Calculated properties

C14H10CuN6O4 (space group Cc, #9) by r2SCAN+rVV10 shifted to the HSE06 gap → principal refractive index at 589 nm (15° from a) 1.66, n (E ∥ b, λ = 589 nm) 1.68, n(589 nm) at 34° from c 1.77
Sm2ReO5 (samarium rhenium oxide) (space group P4/n, #85) by r2SCAN shifted to the HSE06 gap → n(E ⊥ c) at 589 nm 2.36, index of refraction along c at a wavelength of 589 nm 2.63
ZnFeO(BO3) (space group Pmc21, #26) by r2SCAN+U shifted to the HSE06 gap → refractive index at 589 nm for light polarized along a 2.02, n (E ∥ b, λ = 589 nm) 2.13, index of refraction along c at a wavelength of 589 nm 2.04
PbS (lead sulfide) (space group P21/m, #11) by r2SCAN+rVV10 shifted to the HSE06 gap → n (E ∥ b, λ = 589 nm) 3.30, principal refractive index at 589 nm (29° from a) 3.50, n(589 nm) at 30° from c 3.64 [measured: PbS (Fm-3m): refractive index = 4.17 (extrapolated to infinite wavelength)]
CsScTe2 (cesium scandium telluride) (space group R-3m, #166) by r2SCAN+rVV10 shifted to the HSE06 gap → n(E ⊥ c) at 589 nm 3.44, index of refraction along c at a wavelength of 589 nm 2.83
Ca2GeSe3 (space group Immm, #71) by r2SCAN+rVV10 shifted to the HSE06 gap → refractive index at 589 nm for light polarized along a 3.11, n (E ∥ b, λ = 589 nm) 5.82, index of refraction along c at a wavelength of 589 nm 3.05
MnGa2Br8 (manganese gallium bromide) (space group C2/m, #12) by r2SCAN+U+rVV10 shifted to the HSE06 gap → n (E ∥ b, λ = 589 nm) 1.88, principal refractive index at 589 nm (39° from a) 1.94, n(589 nm) at 36° from c 1.96
Ba3SnTe4 (barium tin telluride) (space group P4/mmm, #123) by r2SCAN+rVV10 shifted to the HSE06 gap → n(E ⊥ c) at 589 nm 2.44, index of refraction along c at a wavelength of 589 nm 3.14
C4H8O8V (space group Aea2, #41) by r2SCAN+U+rVV10 shifted to the HSE06 gap → refractive index at 589 nm for light polarized along a 1.53, n (E ∥ b, λ = 589 nm) 1.60, index of refraction along c at a wavelength of 589 nm 1.76
ZnSO4·4H2O (space group P21/c, #14) by r2SCAN+rVV10 shifted to the HSE06 gap → principal refractive index at 589 nm (axis close to the bc-plane normal) 1.55, n(589 nm) at 7° from c 1.56, n (E ∥ b, λ = 589 nm) 1.57
Y2O2(SO4) (space group C2/c, #15) by r2SCAN shifted to the HSE06 gap → index of refraction for 589 nm light polarized perpendicular to the bc-plane 1.83, index of refraction along c at a wavelength of 589 nm 1.88, n (E ∥ b, λ = 589 nm) 1.88
K2BiPuSe4 (potassium bismuth plutonium selenide) (space group P2/m, #10) by r2SCAN+rVV10 shifted to the HSE06 gap → refractive index (589 nm, nearly ⊥ ab plane) 2.48, principal refractive index at 589 nm (6° from a) 2.73, n (E ∥ b, λ = 589 nm) 2.92
Li3LaY2Te6 (space group C2/m) by r2SCAN+rVV10 shifted to the HSE06 gap → RI (λ = 589 nm, ⊥ ab plane) 2.99, n (E ∥ b, λ = 589 nm) 3.17, refractive index at 589 nm for light polarized along a 3.17
ScSe2 (space group C2/m) by r2SCAN shifted to the HSE06 gap → n (E ∥ b, λ = 589 nm) 3.15, n(589 nm) at 33° from c 3.27, principal refractive index at 589 nm (28° from a) 4.06
Cs2Cd2Te2S (space group C2/m, #12) by r2SCAN+rVV10 shifted to the HSE06 gap → n(589 nm) at 18° from c 2.45, principal refractive index at 589 nm (13° from a) 2.48, n (E ∥ b, λ = 589 nm) 2.62
LiPaO3 (lithium protactinium oxide) (space group Pnma, #62) by r2SCAN shifted to the HSE06 gap → refractive index at 589 nm for light polarized along a 2.37, n (E ∥ b, λ = 589 nm) 2.26, index of refraction along c at a wavelength of 589 nm 2.26